Computed values

## reaction Al(C2H5)(acac)* → Al(acac)* + C2H5* on Al/Cu-terminated θ-CuAl2(101), acac: acetylacetonate
rev-vdW-DF2 results
remark: this method puts whole depositions too far uphill
ΔEr (each adsorbed species calculated separately): 0.69 eV

## hafnium zirconate [Pc], pair made of a magnesium substitutional on hafnium and a tantalum substitutional on hafnium, polar orthorhombic phase, Hf and Zr in alternate (001) planes, charge -2, spin 1/2, about C1 symmetry, nucleus: O with 2 Zr at 2.11 to 2.18 Å, 1 Mg at 2.14 Å and 1 Ta at 2.19 Å, 2.19 Å from the atom with the most spin
hybrid DFT (HSE06) results
¹⁷O isotropic hyperfine coupling constant: 0.53 MHz
electron–nuclear dipolar coupling constant T for ¹⁷O (A∥ = A_iso + 2T): -4.00 MHz
¹⁷O quadrupole coupling constant: 0.97 MHz
quadrupolar asymmetry parameter ηQ: 0.40
local spin population from Voronoi analysis: 0.038 electrons
PAW-sphere p spin population of the atom: 0.009 electrons